Calculated properties

Formula & System & Theory & Remark & Result \\
\hline
4H-SiC & pair made of a Be atom occupying a Si lattice site and O in an interstitial position, 4H phase, q = 0, Si lattice site with 4 Si–C distances of 1.89–1.90 Å & r2SCAN & such values missed their lab check & initial-state chemical shift of the C 1s binding energy with respect to the defect-free host, averaged over 2 atoms located 1.9 Å from the center of the defect 1.95 eV; initial-state C 1s core-level binding energy shift relative to the pristine crystal for an atom 2.0 Å from the defect center -1.00 eV; initial-state C 1s core-level binding energy shift relative to the pristine crystal for an atom 2.1 Å from the defect center -0.81 eV; initial-state Si 2p core-level binding energy shift relative to the pristine crystal for an atom 2.9 Å from the defect center -0.11 eV; initial-state chemical shift of the Si 2p binding energy with respect to the defect-free host, averaged over 2 atoms located 3.0 Å from the center of the defect 0.39 eV; initial-state ΔEB(Si 2p) w.r.t. perfect crystal (avg. of 2 atoms at r = 3.1 Å from defect center, lower-valued of 2 site types at this r) -0.28 eV \\
cubic diamond (C) & Co at a substitutional site, charge state +1 & r2SCAN & such values missed their lab check; one k-point can split like atoms by about 0.3 eV & initial-state chemical shift of the C 1s binding energy with respect to the defect-free host, averaged over 4 atoms located 1.7 Å from the center of the defect 0.60 eV; initial-state chemical shift of the C 1s binding energy with respect to the defect-free host, averaged over 5 atoms located 2.5 Å from the center of the defect 0.89 eV; initial-state chemical shift of the C 1s binding energy with respect to the defect-free host, averaged over 6 atoms located 2.6 Å from the center of the defect 0.89 eV \\